{"formula": "Nb2N", "sg": "P-31m, #162", "case": "Ir in solid solution, element-rich limits at μ_i = μ_i(pure element) or where a vacancy formation energy reaches zero, other compounds neglected", "xc": "optB86b-vdW on r2SCAN geometries", "remark": "not checked against measurements; a lower, disordered structure isn't counted; this route is in doubt", "activation energy for interstitial diffusion at equilibrium under Nb-rich conditions, referenced to the most stable site [eV]": 3.80, "activation energy for interstitial diffusion at equilibrium under N-rich conditions, referenced to the most stable site [eV]": 5.37}
{"formula": "MoSi2", "sg": "I4/mmm, #139", "case": "Fe in solid solution, element-rich limits at μ_i = μ_i(pure element) or where a vacancy formation energy reaches zero, other compounds neglected", "xc": "RPBE on r2SCAN geometries", "remark": "not checked against measurements; may not be converged with the cell's size; this route is in doubt", "activation energy for interstitial diffusion at equilibrium under Mo-rich conditions, referenced to the most stable site [eV]": 4.62, "activation energy for interstitial diffusion at equilibrium under Si-rich conditions, referenced to the most stable site [eV]": 5.82}